{"compound": "migration of tin in the plane of the coincidence interface between Ir(111) and the Ti-terminated (111) face of TiN", "system": "periodic interface cell with 16:13 surface cells, 13.9° between the lattices, TiN strain 0.8% × 0.8%", "method": "DFT (PBEsol)", "remark": "the same calculation in r2SCAN missed its lab check; an idealized interface", "relative energy of substitutional Sn, referenced to the most stable Sn state there [eV]": 0.00}